DFT results

Compound & Case & Method & Remark & Stiffness matrix element C44 [GPa] & Stiffness matrix element C55 [GPa] & Stiffness matrix element C66 [GPa] \\
\hline
polar orthorhombic HfO$_{2}$ (space group 29) with cation-site Ba at 6.25% and compensating O vacancies on 3.12% of the O sublattice & fully relaxed, one Hf$_{30}$Ba$_{2}$O$_{62}$ special quasirandom structure (SQS), single-domain, x_1 along the long axis and x_3 along P, with P referenced to fluorite & LDA & not checked against measurements & 91 & 87 & 114 \\